{"compound": "AlCu", "space_group": "C2/m, #12", "system": "vacancy-mediated Cu self-diffusion jump, Cu(4i) → Cu(4i), d = 2.63 Å, jump vector (-0.15, 0, -0.47) in units of a, b, c, β = 125°, nearest neighbor Al at 2.38 Å from the initial site and 2.49 Å from the final site", "method": "PBEsol + a wind-force scattering model", "remark": "the same calculation in r2SCAN missed its lab check", "electromigration wind-force coefficient K, Z*_wind × ρ, with j parallel to the jump vector (negative = force in the direction of electron flow) [μΩ·cm]": -87}
{"compound": "rhodium monosilicide (RhSi)", "space_group": "P2₁3, #198", "system": "vacancy-mediated Si self-diffusion jump, jump vector (0.18, 0.32, 0.5) in fractional coordinates, jump length 2.9 Å", "method": "r2SCAN + a wind-force scattering model", "remark": "this method missed its lab check; the scattering model may not suit this case; may be far off, as the crystal has few carriers; its sign is often wrong in transition metals", "electromigration wind-force coefficient K, Z*_wind × ρ, with j parallel to the jump vector (negative = force in the direction of electron flow) [μΩ·cm]": 69}